HSE06 (partly with r²SCAN force constants) + T-matrix and Boltzmann transport predicts that arsenic at the zinc position in IGZO (R3m, #160) (modeled as ordered, q = +1 defects at 1E20/cm³, no phonon scattering by electrons or holes) (remark: the same calculation in r2SCAN missed its lab check on dopants that give free carriers; the real, disordered material conducts heat much less well) has an average phonon-defect scattering rate at 1.5 THz due to the mass difference only of 0.012 ns⁻¹ and an average phonon-defect scattering rate at 4 THz due to the mass difference only of 3.3 ns⁻¹.

HSE06 (partly with r²SCAN force constants) + T-matrix and Boltzmann transport gives C on O's site in rutile GeO2 (P42/mnm) (charge -1, 1 unpaired electron, no free-carrier scattering, 1e20 defects/cm³) (remark: the same calculation in r2SCAN missed its lab check on dopants that give free carriers; leaves out scattering by the defect's spin or reorientation) an average phonon-defect scattering rate at 1.5 THz due to the mass difference only of 0.00044 ns⁻¹, an average phonon-defect scattering rate at 2 THz due to the mass difference only of 0.0013 ns⁻¹, an average phonon-defect scattering rate at 3 THz due to the mass difference only of 0.0061 ns⁻¹, an average phonon-defect scattering rate at 4 THz due to the mass difference only of 0.017 ns⁻¹, an average phonon-defect scattering rate at 6 THz due to the mass difference only of 0.097 ns⁻¹ and an average phonon-defect scattering rate at 8 THz due to the mass difference only of 0.72 ns⁻¹.

HSE06 (partly with r²SCAN force constants) + T-matrix and Boltzmann transport gives Be on Sn's site in rutile SnO2 (P42/mnm) (charge -2, Be relaxed off the site, no free-carrier scattering, 1e20 defects/cm³) (remark: the same calculation in r2SCAN missed its lab check on dopants that give free carriers) an average phonon-defect scattering rate at 1.5 THz due to the mass difference only of 0.58 ns⁻¹, an average phonon-defect scattering rate at 2 THz due to the mass difference only of 1.8 ns⁻¹, an average phonon-defect scattering rate at 3 THz due to the mass difference only of 9.2 ns⁻¹, an average phonon-defect scattering rate at 4 THz due to the mass difference only of 29 ns⁻¹, an average phonon-defect scattering rate at 6 THz due to the mass difference only of 63 ns⁻¹ and an average phonon-defect scattering rate at 8 THz due to the mass difference only of 33 ns⁻¹.

PBEsol (partly with r²SCAN force constants) + T-matrix and Boltzmann transport gives Ba on C's site in 4H-SiC (P63mc) (4H polytype, hexagonal (h) C site, charge +2, 2 unpaired electrons, no free-carrier scattering, 1e20 defects/cm³) (remark: the same calculation in r2SCAN missed its lab check on dopants that give free carriers; leaves out scattering by the defect's spin or reorientation; from a small supercell, whose images affect the defect strongly; sensitive to a small gap between the defect's levels) an average phonon-defect scattering rate at 2 THz due to the mass difference only of 2.3 ns⁻¹, an average phonon-defect scattering rate at 3 THz due to the mass difference only of 22 ns⁻¹, an average phonon-defect scattering rate at 4 THz due to the mass difference only of 240 ns⁻¹, an average phonon-defect scattering rate at 6 THz due to the mass difference only of 170 ns⁻¹, an average phonon-defect scattering rate at 8 THz due to the mass difference only of 67 ns⁻¹ and an average phonon-defect scattering rate at 12 THz due to the mass difference only of 85 ns⁻¹.